DFT results

Within r²SCAN+rVV10//rev-vdW-DF2, the reaction Rh(acac)(cod)* → Rh(cyclo[CH2CH2CHCHCH2CHCHCH])(acac)* + H* on Rh(211) precovered with 5.6 CH3 per nm² (1.78 nm² cell, acac: acetylacetonate, cod: 1,5-cyclooctadiene) (remark: the same calculation in rev-vdW-DF2 missed its lab check on clean surfaces' barriers; the slab's lower magnetic state isn't used) is found to have an activation barrier from the adsorbed reactant of 1.07 eV and an energy of the transition state relative to the gas-phase reactant of -0.55 eV. Within RPBE//rev-vdW-DF2, H–N bond cleavage in NH* on Al-terminated D0₂₃-ZrAl3(110) is found to have an activation barrier from the adsorbed reactant of 1.46 eV. the reaction HCl* → Cl* + H* on Al/Co-terminated CoAl(110) precovered with 7.7 Cl per nm² (0.91 nm² cell) was studied in r²SCAN+rVV10//rev-vdW-DF2 (remark: the same calculation in rev-vdW-DF2 missed its lab check on clean surfaces' barriers; the saddle is mainly another motion than the bond's breaking; the slab's lower magnetic state isn't used), where its activation barrier from the adsorbed reactant equals 0.36 eV and its reverse activation barrier from the separately adsorbed products equals 1.72 eV. Within r²SCAN+rVV10//rev-vdW-DF2, decomposition of adsorbed Ir(C2H4)2 to adsorbed Ir(C2H4) and adsorbed C2H4 on the Ir(100) surface (remark: the same calculation in rev-vdW-DF2 missed its lab check; a bond is so stretched that an adsorbate may be little more than its pieces) is found to have an activation barrier from the adsorbed reactant of 0.20 eV. SiIOC(CH3)(CHC(CH3)(O))* → acac* + SiI* on Co/Si-terminated CoSi2(110) (acac: acetylacetonate) was studied in rev-vdW-DF2 (remark: this method missed its lab check; the saddle has no imaginary mode on a rigid slab; the surface itself rearranges; the barrier may be too low, as DFT didn't follow the whole path), where its activation barrier from the adsorbed reactant equals 0.37 eV. Within RPBE//rev-vdW-DF2, the reaction Ru(Me-amd)2(CO)2* → Ru(CH3NC(CH3)NCH2)(Me-amd)(CO)2* + H* on Al-terminated RuAl(100) precovered with 2.5 CH3 per nm² (1.61 nm² cell, Me-amd: N,N'-dimethylacetamidinate) (remark: the barrier may be far too high, as the path may not begin at the reactant's lowest pose) is found to have an activation barrier from the adsorbed reactant of 1.71 eV. CH3CH2OH(ads) → CH3CHOH(ads) + H(ads) on Mo(110) at a PhEt precoverage of 1.7 nm⁻² (1.75 nm² cell, PhEt: ethylbenzene) was studied in RPBE//rev-vdW-DF2 (remark: the search may have missed a lower arrangement of the layer; the reactant is unbound in this method, so this means little), where its activation barrier from the adsorbed reactant equals 1.11 eV. Within rev-vdW-DF2, the dissociation of adsorbed HCOOH into HCOO* and H* on Ru(10-15) bearing 1.2 2,4-dimethylpentadienyl per nm² (1.69 nm² cell, dmpd: 2,4-dimethylpentadienyl) (remark: this method missed its lab check on clean surfaces' barriers) is found to have an activation barrier from the adsorbed reactant of 0.35 eV and a reverse activation barrier from the separately adsorbed products of 1.61 eV. Within RPBE//rev-vdW-DF2, CH2CN(a) → CHCN(a) + H(a) on the Al-terminated (100) face of NiAl is found to have an activation barrier from the adsorbed reactant of 1.58 eV. the decomposition of surface-bound CH3N(C)CHCH(O)N(CH2)CH3 to surface-bound CH3N(C)CHCH(O)N(CH)CH3 and hydrogen adatom on Co(0001) was studied in r²SCAN+rVV10//rev-vdW-DF2 (remark: the same calculation in rev-vdW-DF2 missed its lab check; its magnetic state may differ from rev-vdW-DF2's), where its activation barrier from the adsorbed reactant equals 0.81 eV. Within r²SCAN+rVV10//rev-vdW-DF2, the reaction SiH3Cl* → SiH3* + Cl* on Si-terminated PtSi(011) (axes b < a < c) precovered with 6.3 Cl per nm² (A = 1.58 nm²) (remark: the same calculation in rev-vdW-DF2 missed its lab check on clean surfaces' barriers; the surface itself rearranges) is found to have an activation barrier from the adsorbed reactant of 1.97 eV, an energy of the transition state relative to the gas-phase reactant of 1.69 eV and an energy of the transition state less that on the clean surface, both relative to the gas of 1.62 eV. Within rev-vdW-DF2, the cleavage of HN(CH3)2* into N(CH3)2* and H* on Al/Cu-terminated η2-CuAl(001) (setting with b shortest and a longest) (remark: this method missed its lab check) is found to have an activation barrier from the adsorbed reactant of 0.98 eV and an energy of the transition state relative to the gas-phase reactant of -0.42 eV. Within RPBE//rev-vdW-DF2, the reaction Mo(N(CH3)2)2* → Mo(N(CH3)2)* + N(CH3)2* on Mo/Si-terminated tetragonal MoSi2(110) is found to have an activation barrier from the adsorbed reactant of 1.50 eV. the HCl* → Cl* + H* step on Si-terminated TaSi2(10-12) carrying a preadsorbed silicon density of 5.9 per nm² (A = 1.53 nm²) was studied in optB88-vdW//rev-vdW-DF2 (remark: the same calculation in rev-vdW-DF2 missed its lab check on clean surfaces' barriers; the search may have missed a lower arrangement of the layer), where its activation barrier from the adsorbed reactant equals 0.12 eV, its reverse activation barrier from the separately adsorbed products equals 1.31 eV, its energy of the transition state relative to the gas-phase reactant equals -0.20 eV and its energy of the transition state less that on the clean surface, both relative to the gas equals -0.04 eV. Within r²SCAN+rVV10//rev-vdW-DF2, the reaction Hf(CH3O)(MeCp)2(CH3)(NH)* → Hf(CH3O)(MeCp)2(NH)* + CH3* on Hf/N-terminated HfN(100) (remark: the same calculation in rev-vdW-DF2 missed its lab check) is found to have an activation barrier from the adsorbed reactant of 0.40 eV. Within r²SCAN+rVV10//rev-vdW-DF2, the splitting of surface-bound SiHCl3 into surface-bound SiCl3 and H on the Co/Si-terminated (100) face of CoSi already carrying 3.4 CO adsorbates per square nanometer (A = 1.17 nm²) (remark: the same calculation in rev-vdW-DF2 missed its lab check on clean surfaces' barriers; an adsorbed state may be short-lived; an earlier saddle may be higher; the slab's lower magnetic state isn't used) is found to have an activation barrier from the adsorbed reactant of 0.52 eV. the reaction Hf(CH3O)(MeCp)2(CH3)* → Hf(CH3O)(MeCp)2(CH2)* + H* on Si-terminated HfSi(210) (axes b < c < a) was studied in optB88-vdW//rev-vdW-DF2 (remark: the same calculation in rev-vdW-DF2 missed its lab check), where its activation barrier from the adsorbed reactant equals 1.38 eV and its energy of the transition state relative to the gas-phase reactant equals -0.67 eV. the reaction SiI3CH3* → CH3* + SiI3* on Si/Ti-terminated C54-TiSi2(131) (axes a < b < c) was studied in optB88-vdW//rev-vdW-DF2 (remark: the same calculation in rev-vdW-DF2 missed its lab check; an adsorbate has partly split; it probably has a faster way to split; only an estimate, as no saddle converged), where its activation barrier from the adsorbed reactant equals 0.66 eV. Within optB88-vdW//rev-vdW-DF2, AlI3(a) → AlI2(a) + I(a) on the Al-terminated (10-11) face of Ni2Al3 (remark: the same calculation in rev-vdW-DF2 missed its lab check; it probably has a faster way to split) is found to have an activation barrier from the adsorbed reactant of 0.26 eV and an energy of the transition state relative to the gas-phase reactant of -2.76 eV. the reaction Si3H8* → SiH3SiHSiH3* + H* on Si/Ti-terminated Ti5Si3(0001) was studied in RPBE//rev-vdW-DF2 (remark: the program warned about an electronic state; it probably has a faster way to split), where its activation barrier from the adsorbed reactant equals 0.29 eV and its energy of the transition state relative to the gas-phase reactant equals -1.18 eV.